First-principles data

TaFe2 in P63/mmc
functional: r²SCAN
self-consistent r2SCAN anisotropy field: 1.1 T
magnetic hardness parameter κ (self-consistent r2SCAN): 0.68
theoretical maximum BH product from self-consistent r2SCAN calculations: 306 kJ/m³
r²SCAN-calculated μ_0M_s: 1.24 T

Hg2Se in R-3m
functional: r2SCAN+rVV10
volume per atom: 27.6 Å³ per atom

Na6Co2O5 in P42/mnm
functional: r2SCAN+U
net spin moment: 0.00 μ_B/atom

tetragonal MnGe2 in P4/mmm, No. 123
functional: the learned potential PET-OMATPES, at its own relaxed structure and not DFT's
equilibrium volume predicted by a machine-learned interatomic potential: 16.52 Å³ per atom
E_f (MLIP energies, MLIP-relaxed geometries): -0.006 eV per atom
MLIP energy above competing phases (MLIP-relaxed structures): 152 meV/atom

monoclinic CrTeI in P2_1/m, No. 11
functional: HSE
computed electronic band gap: 1.51 eV

Ti3V2Mo3C8 in P63/mmc
functional: r²SCAN
computed electronic band gap: 0.00 eV

BeCN2 in Cmc21
functional: r2SCAN, harmonic
lowest zone-center optical phonon frequency from r2SCAN (imaginary modes shown as negative): 273 cm-1
frequency of the top phonon branch at Γ at the r2SCAN level, ignoring LO-TO splitting: 1487 cm-1
lowest cell-doubling phonon frequency (r2SCAN, negative if imaginary): 64 cm-1
largest imaginary phonon frequency (r2SCAN, given as negative, 0 if none): 0 cm-1
max. phonon freq. (r2SCAN): 1630 cm-1
mode-averaged phonon frequency ω_avg from the r2SCAN meta-GGA: 769 cm-1

trigonal La5GdTh8Pu in P3m1, No. 156
functional: r²SCAN
bulk modulus B_0: 37 GPa